First-principles data

- HfSnO4 (Cmmm), (100) surface, 6.7 Å film: GGA-PBE surface energy 0.78 J/m^2
- chalcopyrite CuInS2 (I-42d), (110) surface, 7.9 Å film: GGA-PBE surface energy 0.39 J/m^2
- ordered Cd$_{0.5}$Zn$_{0.5}$O (Pmc2$_1$), (010) face, 18.0 Å film: LDA (remark: doubtful: it includes the strain energy of another functional's geometry) surface energy 1.11 J/m^2
- strontium scandium silicide (SrScSi$_4$) (I$\bar{4}$m2), (100) face, 4.2 Å film: PET-OMat-S (machine-learned potential) surface energy 0.64 J/m^2